PBEsol predicts that RuNi3Si8 [No. 221] has a mean atomic volume of 13.4 A^3/atom.